Simulation summary

compound	symmetry	case	theory	remark	result
Ni substituting for one Pt atom at a depth of 2.3 Å in Pt(111)	-	-	BEEF-vdW on rescaled rev-vdW-DF2 geometries	the same calculation in rev-vdW-DF2 missed its lab check on pure metals; magnetic, but relaxed without spin; reference state: magnetic, but relaxed without spin	energy of segregation from the corresponding site 4.6 Å deep to this site (negative if favorable) -0.03 eV
ruthenium metal (Ru)	P6₃/mmc	As on Ru's site at the I2 stacking fault on (0001)	RPBE on r2SCAN geometries	not checked against measurements	E_seg at the site nearest the fault plane, negative for binding -0.555 eV
scandium trialuminide (Al₃Sc)	Pm3̄m	Ge on Al's site at the antiphase boundary on (111), one half-crystal displaced by 1/2[11̄0] relative to the other	PBEsol on rescaled r2SCAN geometries (VASP)	not checked against measurements	E_seg at the site nearest the fault plane, negative for binding -0.182 eV
gallium(III) arsenide (GaAs)	F4̄3m	Zn on Ga's site at the antiphase boundary on (110), with an in-plane translation away from the ideal structure, q = -1	HSE06 on r2SCAN geometries (VASP)	not checked against measurements	E_seg at the site nearest the fault plane, negative for binding 0.270 eV; E_seg at the most stable site near the fault, negative for binding -0.054 eV
tungsten (W)	Im3̄m	Si on W's site at the top of the slip by 1/2[1-11] on (110)	DFT (r2SCAN)	not checked against measurements	E_seg at the site nearest the fault plane, negative for binding -0.873 eV; change in fault energy per 1% of sites, estimated for a dilute random solid solution -35.9 mJ/m²
NiAl	Pm-3m	Hf on Al's site at the antiphase boundary on (110), with a shift of 1/2[1-11], after sliding sideways from the ideal structure	RPBE on r2SCAN geometries	not checked against measurements	E_seg at the site nearest the fault plane, negative for binding -0.157 eV
boron arsenide (BAs)	F4̄3m	Al on B's site at the coherent twin boundary on (111), rotation twin, q = 0	r2SCAN (VASP)	not checked against measurements	E_seg at the site nearest the fault plane, negative for binding -0.079 eV
SiC	P63mc	As on Si's site at the double Shockley stacking fault (6,2) on (0001), 4H polytype, Zhdanov numbers counted towards the Si face, charge +1	PBEsol on rescaled r2SCAN geometries (VASP)	not checked against measurements; uncertain by about 0.01 eV from the potential step across the fault	energy change on moving the guest from a bulk cubic site on its lower-energy side of the polar fault to the site nearest the fault plane (negative if bound) 0.089 eV; energy change on moving the guest from a bulk cubic site on its lower-energy side of the polar fault to the lowest-energy site near the fault (negative if bound) 0.026 eV
Sb-substituted IrSi(011) (Si-terminated, one Si → Sb, site depth 2.7 Å)	-	b < a < c setting	r2SCAN+rVV10 on rescaled rev-vdW-DF2 geometries	the same calculation in rev-vdW-DF2 missed its lab check on pure metals; reference state: a whole plane shifted sideways, so it may depend on the slab's size	energy of segregation from the corresponding site 4.5 Å deep to this site (negative if favorable) 0.13 eV
gallium(III) nitride (GaN)	P6₃mc	Cd on Ga's site at the I1 stacking fault on (0001), q = -1	PBEsol on r2SCAN geometries	not checked against measurements	dopant segregation energy at the site closest to the fault plane, taken from the side of the polar fault with the lower dopant energy, negative values meaning segregation is favored 0.063 eV; minimum segregation energy over sites near the planar fault, for the side of the polar fault on which the defect has the lower energy, negative if bound to the fault 0.001 eV
rhodium aluminide (RhAl)	Pm3̄m	Si on Al's site at the antiphase boundary on (110), R = 1/2[11̄1], after in-plane sliding away from the ideal structure	PBEsol on r2SCAN geometries	not checked against measurements	E_seg at the site nearest the fault plane, negative for binding -0.653 eV
gallium(III) phosphide (GaP)	F4̄3m	interstitial H at the coherent twin boundary on (111), rotation twin, q = +1	r2SCAN (VASP)	not checked against measurements; uncertain by about 0.005 eV from the potential step across the fault	minimum segregation energy over sites in the planar fault, for the side of the polar fault on which the defect has the lower energy, negative if bound to the fault -0.044 eV
aluminum (Al)	Fm3̄m	Mo on Al's site at the coherent twin boundary on (111)	RPBE on rescaled r2SCAN geometries (VASP)	not checked against measurements; the reference site may not be converged	E_seg at the site nearest the fault plane, negative for binding -0.039 eV
metallic rhodium (Rh)	Fm3̄m	Hf on Rh's site at the top of the slip by 1/6[11-2] on (111)	RPBE on r2SCAN geometries	not checked against measurements	E_seg at the site nearest the fault plane, negative for binding -0.102 eV; E_seg at the most stable site near the fault, negative for binding -0.127 eV
cadmium(II) sulfide (CdS)	P6₃mc	F on S's site at the I2 stacking fault on (0001), q = +1	PBEsol on r2SCAN geometries	not checked against measurements	dopant segregation energy at the site closest to the fault plane, taken from the side of the polar fault with the lower dopant energy, negative values meaning segregation is favored 0.048 eV; minimum segregation energy over sites near the planar fault, for the side of the polar fault on which the defect has the lower energy, negative if bound to the fault 0.001 eV
Hf	P63/mmc	Bi on Hf's site at the I2 stacking fault on (0001)	DFT (r2SCAN)	not checked against measurements	E_seg at the site nearest the fault plane, negative for binding -0.635 eV
Ti in place of one Si atom in the top plane of the Co/Si-terminated CoSi(100) surface	-	-	RPBE on rescaled rev-vdW-DF2 geometries	the same calculation in rev-vdW-DF2 missed its lab check on pure metals	energy of segregation from the corresponding site 4.4 Å deep to this site (negative if favorable) 0.00 eV
Cu	Fm-3m	V on Cu's site at the intrinsic stacking fault on (111)	DFT (r2SCAN)	not checked against measurements	E_seg at the site nearest the fault plane, negative for binding 0.020 eV; E_seg at the most stable site near the fault, negative for binding -0.010 eV
GaSb	F-43m	Sc on Ga's site at the intrinsic stacking fault on (111), charge 0	HSE06 on r2SCAN geometries	not checked against measurements	E_seg at the site nearest the fault plane, negative for binding -0.104 eV
zinc telluride (ZnTe)	F4̄3m	As on Te's site at the coherent twin boundary on (111), rotation twin, q = -1	HSE06 on r2SCAN geometries	not checked against measurements	dopant segregation energy at the site closest to the fault plane, taken from the side of the polar fault with the lower dopant energy, negative values meaning segregation is favored 0.021 eV; minimum segregation energy over sites near the planar fault, for the side of the polar fault on which the defect has the lower energy, negative if bound to the fault 0.001 eV
germanium (Ge)	Fd3̄m	B on Ge's site at the extrinsic stacking fault on (111), 0 charge state, its own carrier present, heavy-doping regime	HSE06 on r2SCAN geometries (VASP)	not checked against measurements; the cell has little or no gap	E_seg at the site nearest the fault plane, negative for binding -0.006 eV
substitutional N at the Cu site 1.0 Å below the Al-terminated θ-CuAl₂(001) surface	-	N displaced from the lattice site after relaxation	rev-vdW-DF2	this method missed its lab check on pure metals; metastable, as a structure with a displaced host atom lies lower; reference state: metastable, as the impurity lies lower away from the site	energy of segregation from the corresponding site 3.5 Å deep to this site (negative if favorable) -0.78 eV
ruthenium aluminide (RuAl)	Pm3̄m	Cu on Ru's site at the top of the slip by [001] on (110)	DFT (r2SCAN)	not checked against measurements; the reference site may not be converged; this method probably overstates the magnetism; the straight path's top, though a path that relaxes sideways is lower	E_seg at the site nearest the fault plane, negative for binding 0.299 eV; E_seg at the most stable site near the fault, negative for binding -0.017 eV
TaSi2	P6222	Ni on Ta's site at the stacking fault on (0001), with a shift of 1/6[2-1-10]	PBEsol on r2SCAN geometries	not checked against measurements; a lower structure may be missing	E_seg at the site nearest the fault plane, negative for binding 0.360 eV; E_seg at the most stable site near the fault, negative for binding -0.194 eV